{"formula": "α-cristobalite SiO2 (101) with silanol number αOH = 4.9 nm⁻² (single silanols)", "case": "O atom (in H3O3Si; bonded to 2 O) of the adsorbed product of the step O-SiH3* + O3 → O-SiH2(OOOH)* (earlier: SiH3(NiPr2) binds at O-H and loses NiPr2 as HNiPr2), at a coverage of 0.61/nm²", "xc": "r²SCAN on r²SCAN+rVV10 geometries", "remark": "the product may have lower forms; less sure, as electrons probably drifted into a level that the hole pulls down", "Bader charge of O (with the core hole, counting its charge) [e]": 0.05, "adsorbate's gain of Bader electrons with the core hole (which overstates the charge transfer)": 0.11}
{"formula": "hydroxyl-terminated α-Al2O3(0001) at a bridging OH coverage of 15.3 nm⁻²", "case": "surface O atom (bonded to H and 2 Al, and to Ga of the adsorbate; donating 2 H bonds to O; 0.2 Å above the adsorbate-free surface's top heavy atom) beside intact adsorbed GaCl3, at a coverage of 0.73/nm²", "xc": "r²SCAN on r²SCAN+rVV10 geometries", "Bader charge of O (ground state) [e]": -1.43, "Bader charge of O (with the core hole, counting its charge) [e]": -1.08}
{"formula": "monoclinic hafnia", "sg": "P2_1/c, monoclinic", "case": "N–N defect pair (N_i–N_i), charge +2, on the O site with 3 Hf at 2.04 to 2.14 Å, atom: O with 1 N at 1.31 Å and 3 Hf at 2.12 to 2.72 Å, 1.3 Å from the defect", "xc": "r2SCAN", "Bader charge of O (ground state) [e]": -0.77, "change in the Bader charge of O (from the perfect crystal) [e]": 0.52}